crystalline Hf₃MoC₄ gate on a-ZrO₂, with 2 interfacial O atoms per nm² / r²SCAN (remark: a learned potential made the glass; this method failed its lab check) / EWF: 4.762 eV
crystalline IrPt gate on a-HfO₂, with 7 interfacial O atoms per nm² / r²SCAN (remark: a learned potential made the glass; this method failed its lab check) / EWF: 6.263 eV
crystalline Hf3AlC4 on amorphous Al2O3 with 7 O/nm² between them / r²SCAN (remark: a learned potential made the glass; this method failed its lab check) / EWF: 3.968 eV
crystalline Zr gate on a-HfO₂ / r²SCAN (remark: a learned potential made the glass; this method failed its lab check) / EWF: 3.606 eV